PBEsol run on Bi3SbTe6 [No. 11], (010) face, thickness t = 6.5 Å finished: work function = 4.24 eV
r²SCAN+D3(BJ) run on W2STe3 [Pm], sheet, 1 layer (remark: doubtful) finished: ionization energy = 4.88 eV
r²SCAN run on Al2O3 [C2/c], (010) surface, 11.5 Å film finished: electron affinity = 3.09 eV; vs expt.: Al2O3 (phase not stated): electron affinity 1 eV
HISS+SOC run on Ag2TeS3 [No. 9], (010) face, thickness t = 11.4 Å finished: electron affinity = 3.24 eV
HSE06 run on In6P5As [C2] finished: computed band gap = 1.19 eV
PBEsol run on CuAl11 [C2/m], (100) surface, 7.2 Å film finished: density of states within about 0.2 eV of the Fermi level = 0.436 states/eV per atom
HSE12 run on Ta3Nb8 [No. 12], (001) face, thickness t = 6.2 Å finished: work function = 3.69 eV
EAM (force field) run on ZrMo4 [No. 87], (100) face, thickness t = 14.3 Å finished: surface energy = 2.33 J/m2
GFN1-xTB (tight binding) run on LiAg3Cl4 [No. 121] finished: bulk modulus = 38 GPa
HSE06 run on Mg3ZnW4N8 [No. 12] finished: computed band gap = 1.40 eV
r²SCAN run on Ir4Rh [No. 166], neutral Rh on the Ir site (RhIr) (next to 9 Ir and 3 Rh), 35 atoms per supercell finished: density of states within about 0.4 eV of the Fermi level = 0.993 states/eV per atom
PBEsol run on LuScV3O8 [No. 8] finished: density of states within about 0.4 eV of the Fermi level = 0.493 states/eV per atom, spin polarisation near the Fermi level = 79.36 %, largest spin moment on one atom = 1.580 μB
LDA run on Sn3GeO8 [No. 8], neutral Ge on the Sn site (GeSn) (site 3 of 3), 36-atom cell, μ_i = μ_i(pure element) (remark: doubtful: it includes the strain energy of another functional's geometry) finished: defect formation energy = -0.01 eV
r²SCAN run on TiMoN [No. 109], (110) face, thickness t = 5.9 Å finished: work function = 3.49 eV
v2-sregTM run on Sr2Ag [No. 140], (101) face, thickness t = 10.5 Å finished: work function = 2.66 eV
HSE06 run on RbBiF6 [No. 148], (11-20) face, thickness t = 3.9 Å finished: computed smallest direct gap = 5.718 eV
PBEsol run on KNaPdSe2 [Cmc21] finished: bulk modulus = 32 GPa
rev-vdW-DF2 run on AuAsTe [P-1] finished: density of states within about 0.2 eV of the Fermi level = 0.329 states/eV per atom
HSE06 run on CoNi2, (001) thin film, parent-cubic {111} orientation, thickness of about 12 Å, with replacement of the outermost nickel by iron finished: computed band gap = 0.00 eV
r²SCAN+D3(BJ) run on Ge3SiC4 [No. 6] finished: density of states within about 0.4 eV of the Fermi level = 0.210 states/eV per atom
PBEsol run on RbSrCl3 [No. 62] finished: elastic Debye temperature = 177.9 K
HSE06 run on In4GaP2As3 [C2], (100) surface, 14.0 Å film finished: computed band gap = 1.43 eV
PET-MAD-S 1.6 (machine-learned potential) run on In2F3 [No. 12] (remark: without LO-TO splitting) finished: top optical phonon = 390 cm-1
r²SCAN run on ZrTiZnGa [No. 119] finished: density of states within about 0.2 eV of the Fermi level = 0.743 states/eV per atom, mean Fermi velocity = 3.200 10⁵ m/s